Simulation summary

1. Zn₅In₂S₈ (001) surface (space group P2): r2SCAN meta-GGA surface energy γ 0.64 J/m²
2. InSnSb (space group P3m1): r2SCAN+rVV10 ratio of the two largest principal plasma energies (smaller/larger) 0.94, solar absorption efficiency of a flat surface 21 %, visible light transmittance of a film 200 nm thick 0.00 %, localised surface plasmon Q factor (−ε1/ε2) for 555 nm light 1.11, reflectivity at 555 nm 78 %, reflectance difference between polarizations at 555 nm 1 points
3. CsO₃ (cesium ozonide) (space group P2₁/c): r2SCAN meta-GGA volume 20.5 Å³/atom
4. NiCu₇ (space group Fm3̄m): r2SCAN meta-GGA volume 11.2 Å³/atom
5. K₃In₃Bi₂ (space group Cmcm): r2SCAN meta-GGA density 4.74 g/cc, signed distance to the hull of all other phases (positive above) 106 meV atom⁻¹, cohesive energy 2.11 eV atom⁻¹, total DOS at the Fermi energy 0.15 per eV per atom
6. Sr₃Au₄Ge₄ (space group Immm): r2SCAN meta-GGA density 8.61 g/cc, signed distance to the hull of all other phases (positive above) -4 meV atom⁻¹, cohesive energy 3.78 eV atom⁻¹, total DOS at the Fermi energy 0.43 per eV per atom
7. Ba3Cu3Si2 (space group R-3m): rev-vdW-DF2 density 5.62 g/cc, signed distance to the hull of all other phases (positive above) -9 meV atom⁻¹, total DOS at the Fermi energy 0.43 per eV per atom
8. ordered Cd₀.₅Zn₀.₅Te (space group I4̄2d): PBEsol, with HSE06's band energies relative contribution of acoustic modes to the resistivity of holes, to the nearest 5% 10 %, momentum scattering time of holes 35 fs, mobility of holes in the c direction for tetragonal, trigonal or hexagonal symmetry 120 cm2/V·s, μh (best axis, full matrix elements) 120 cm2/V·s, abs(S) at nh = 10¹⁸ cm⁻³ (same model) 440 μV K⁻¹, m*_DOS,h (HSE06 bands) 0.68 m_e
9. Bi₄O₇ (space group P1̄): r2SCANh E_form -1.15 eV atom⁻¹
10. orthorhombic calcium hafnate (001) surface (space group Pnma): r2SCAN meta-GGA ionization potential (IP) 6.13 eV
11. LaAsO₃ (space group P2₁/m): r2SCAN meta-GGA magnetization M 0.00 Bohr magnetons per atom
12. Cu₂HfIn (space group Fm3̄m): r2SCAN meta-GGA compression modulus 137 GPa